Computed values

We ran HSE06 on Ga on Si's site in 4H-SiC in P63mc (4H polytype, charge 0, spin 1/2, on the hexagonal site of Si, about C1 symmetry) and found that its spin population summed over all C atoms is 0.94 electrons, its spin population summed over all Ga atoms is 0.03 electrons and its spin population summed over all Si atoms is 0.03 electrons. When the C_Si–C_O center in α-quartz SiO₂ (charge +1, spin 1/2, about C1 symmetry) is calculated with PBEsol on HSE06 geometries, the spin population summed over all C atoms is 0.63 electrons, the spin population summed over all O atoms is 0.34 electrons and the spin population summed over all Si atoms is 0.02 electrons. When a Hᵢ center in C in No. 227 (charge 0, spin 1/2, about D3d symmetry) is calculated with HSE06, the spin population summed over all C atoms is 0.89 electrons and the spin population summed over all H atoms is 0.11 electrons. When a C_O center in HfO₂ in No. 29 (charge -1, spin 1/2, on the O site with 4 Hf at a mean 2.18 Å, about C1 symmetry) is calculated with DD-PBE0 on HSE06 geometries (remark: the electron may be partly the host's own), the spin population summed over all C atoms is 0.67 electrons, the spin population summed over all Hf atoms is 0.13 electrons and the spin population summed over all O atoms is 0.20 electrons. When the Cᵢ–Sb_Si center in Si (charge +2, spin 1/2, about Cs symmetry) is calculated with DD-PBE0 on HSE06 geometries, the spin population summed over all C atoms is 0.40 electrons, the spin population summed over all Sb atoms is 0.00 electrons and the spin population summed over all Si atoms is 0.60 electrons.